Calculated properties

We ran r²SCAN on NbMo3As6 [Cm] and found that its atomic volume is 18 Å³/atom. We ran GGA-PBEsol on Co2CuAgAl4 [C222] and found that its atomic volume is 13 Å³/atom. When RuNi3Al4 [P4/mmm] is calculated with PET-OMat-S (machine-learned potential), the atomic volume is 12 Å³/atom. When MoWB4 [Cm] is calculated with PET-MAD-S 1.6 (machine-learned potential), the atomic volume is 9 Å³/atom. We ran GGA-PBEsol on CdSnAs2 [P-4m2] and found that its atomic volume is 28 Å³/atom. When LaYSeS [R3m] is calculated with r²SCAN, the atomic volume is 25 Å³/atom. We ran GGA-PBEsol on ZrW2Cr3N6 [P312] and found that its atomic volume is 9 Å³/atom. When Au2CdO4 [I41/a] is calculated with HSE, the atomic volume is 13 Å³/atom.